Calculated properties

PBEsol predicts that Zr₂SrBaO₆ in Amm2 (applied [010]–[001] shear of +1.5%) has an elastic strain energy of 0.312 meV atom⁻¹ and a σ_shear of 1.036 GPa.
PET-MAD-S 1.6+D3(BJ) (machine-learned potential) predicts that W₄SeS₇ in Cm (-2.4% (100) biaxial strain) has an elastic strain energy of 20.81 meV atom⁻¹ and an average in-plane normal stress (+ tensile, − compressive) of -7.707 GPa.